First-principles data

crystal  symmetry  case  functional  energy of adsorption of CO at a metal or metalloid ion site [eV]  energy of adsorption of H₂O at a metal or metalloid ion site [eV]  CO adsorption energy minus H₂O adsorption energy on a metal/metalloid cation [eV]
monoclinic titanium iridium oxide Ti₁₅IrO₃₂ (312̄) surface  C2  on: cation  r²SCAN+U  -2.41  -1.53  -0.88